| compound | symmetry | theory | surface energy σ [J/m²] | measured |
|---|---|---|---|---|
| 2H-Si(21-30) surface | - | DFT (r2SCAN) | 1.4 | Si (Fd-3m): surface energy 1.24 J/m² (single crystal, solid-vapour) |
| orthorhombic LiNdGeO4(130) surface | Pbcn | DFT (r2SCAN) | 1.1 | - |